Simulation summary

At the r²SCAN level, orthorhombic Ti2V2CN3 (Cmmm, no. 65) shows a mean density of states in a window of roughly ±0.2 eV centred on EF of 0.503 states/eV per atom. According to MACE-MPA-0 (machine-learned potential), tetragonal TaRu2Pt (I-4m2, no. 119) has an isotropic shear modulus μ (Hill approximation) of 134.6 GPa, a Young's modulus (Voigt–Reuss–Hill average) of 348.0 GPa, an elastic stiffness coefficient c11 of 397.3 GPa, an elastic stiffness coefficient c12 of 232.8 GPa, an elastic stiffness coefficient c13 of 209.8 GPa and an elastic stiffness coefficient c33 of 417.6 GPa. According to rMS-RPBEl, tetragonal Sc3O4Br (P4/mmm, no. 123) has a directional harmonic mean hole mass ⟨1/mh*⟩⁻¹ of 0.974 m0. At the HSE06 level, hexagonal FrLuTe2 (P6_3/mmc, no. 194) shows a minimum optical phonon frequency ω_min at the Γ point (imaginary modes negative) of 22.71 cm^-1. According to PBEsol, orthorhombic Hf3Rh6Zn2Ga (Immm, no. 71) has an enthalpy of formation of -0.85 eV/atom. According to PET-OMat-S (machine-learned potential), rhombohedral Ba2Rh2Zn (R-3m, no. 166) (under biaxial strain of -2.4% in the (0001) plane) (remark: without LO-TO splitting) has a highest optical phonon frequency at Γ of 227 cm^-1. According to r2SCAN+rVV10, monoclinic MnVSe4 (P2/m, no. 10) has a magnetic moment per atom of 0.70 Bohr magnetons per atom. According to SevenNet-l3i5 (machine-learned potential), tetragonal BaMnGe (P4/nmm, no. 129) (pressurized to 4 GPa) (remark: doubtful: it relaxed to a cell whose proportions differ from the given one's by over 8%; without LO-TO splitting) has a highest optical phonon frequency at Γ of 211 cm^-1. According to PBEsol, hexagonal Ti3AgN2 (P6_3/mmc, no. 194) has an atomic volume of 12.0 Å^3/atom. At the optPBE-vdW level, monoclinic SrTiF5 (C2/c, no. 15) shows a magnetic moment per atom of 0.14 Bohr magnetons per atom. According to PBEsol, trigonal Pt3Au2 (P-3m1, no. 164) (under biaxial strain of +2% in the (11-20) plane) has an atomic volume of 16.1 Å^3/atom. According to HSE06, monoclinic CsRbK2I4 (P2/m, no. 10) has a theoretical energy band gap of 4.83 eV. At the r²SCAN level, tetragonal NbTa7 (P4/mmm, no. 123) (remark: without LO-TO splitting) shows a highest optical phonon frequency at Γ of 194 cm^-1. At the LDA level, orthorhombic Ga5AlN6 (Cmmm, no. 65) (under biaxial strain of -2% in the (001) plane) shows a theoretical energy band gap of 0.42 eV. At the r²SCAN level, tetragonal CsRbCa2Bi2 (P4mm, no. 99) shows a me* of 0.19 m0. At the r²SCAN level, tetragonal Cu3Ag (I4/mmm, no. 139) shows a c-axis resistivity–mean free path product of 7.177 10⁻¹⁶ Ω m². At the PBEsol level, cubic Cu4SnBi (F-43m, no. 216) shows an atomic volume of 15.9 Å^3/atom. According to HSE06, tetragonal TiSi3O8 (P-4, no. 81) (lattice parameters set to GeSi3O8 values) has a mean nearest-neighbour (NN) spacing of 1.627 Å and a ⟨d⟩ from the Ti site to its 4 NNs of 1.783 Å. At the HSE06 level, monoclinic YInSe2S (Cc, no. 9) shows a theoretical energy band gap of 1.92 eV. At the LAK level, orthorhombic GaAl3P3Sb (Pmm2, no. 25) (remark: doubtful: it includes the strain energy of another functional's geometry) shows an enthalpy of formation of -0.52 eV/atom. At the r²SCAN level, CaAuInGa (C2/m) shows an a of 10.54 Å, a cell parameter along the b axis of 4.526 Å, a lattice parameter c of 7.246 Å, a mass per unit volume of 8.110 g/cm3, a mean nearest-neighbour (NN) spacing of 2.815 Å and a conventional unit-cell parameter β of 92.36 deg. At the DD-RSH-CAM+SOC level, orthorhombic Ba3CaSe4 (Cmmm, no. 65) (lattice parameters set to Ba3CaTe4 values) shows a theoretical energy band gap of 3.48 eV. According to PET-OMat-S (machine-learned potential), tetragonal ScCuAl2 (P4/mmm, no. 123) has an elastic stiffness coefficient c44 of 80.21 GPa, a Poisson's ratio (Voigt–Reuss–Hill average) of 0.261, a longitudinal sound velocity vl (polycrystalline) of 6.219 km s⁻¹, a vt (polycrystal) of 3.537 km s⁻¹ and a Debye temperature ΘD from the average sound velocity of 461.1 K. According to BEEF-vdW, tetragonal Y3RuZn2 (P4/mmm, no. 123) has a minimum optical phonon frequency ω_min at the Γ point (imaginary modes negative) of 71.84 cm^-1. According to PBEsol, BaSrMgP2 (Cmc21) (remark: doubtful) has a static εr of 16.5. According to r²SCAN, tetragonal Ti2Pt2NiCuAl2 (P-4m2, no. 115) has a minimum optical phonon frequency ω_min at the Γ point (imaginary modes negative) of 22.23 cm^-1. At the PBEsol level, tetragonal Nb5W3 (P4/mmm, no. 123) shows an elastic stiffness coefficient c33 of 352.1 GPa, an elastic stiffness coefficient c44 of 47.29 GPa, a Poisson's ratio (Voigt–Reuss–Hill average) of 0.370, a longitudinal sound velocity vl (polycrystalline) of 4.992 km s⁻¹, a vt (polycrystal) of 2.264 km s⁻¹ and a Debye temperature ΘD from the average sound velocity of 297.2 K. At the r²SCAN level, tetragonal In2Al3PAs4 (I-4m2, no. 119) (sheared by +3.6% between the [001] and [100] axes) shows a mean nearest-neighbour (NN) spacing of 2.470 Å, a min. In–1NN distance of 2.597 Å and a longest In–X distance (X = first-shell neighbor) of 2.629 Å. At the vdW-DF-cx level, VAu2 (Immm) (remark: not the ground state; doubtful: it relaxed to a cell whose proportions differ from the given one's by over 8%) shows a magnetic moment per atom of 0.62 Bohr magnetons per atom. According to HSE06, Ti2MoAu (Fm-3m) has an incompressibility of 186 GPa. At the PBEsol level, trigonal Li6NCl3 (P-3m1, no. 164) (remark: without LO-TO splitting) shows a highest optical phonon frequency at Γ of 669 cm^-1. According to WC, Zr3TiC (Pm-3m) has a mean density of states in a window of roughly ±0.2 eV centred on EF of 1.211 states/eV per atom.